Computed values

| Compound | Space group | Method | Remark | E_mix (ref. Fe3W and Ni3W, both Pm-3m) [meV/atom] |
|---|---|---|---|---|
| FeNi2W | P4/mmm | MACE-MPA-0 (machine-learned potential) | doubtful: the cell and its end members may not have kept one structure | -91.82 |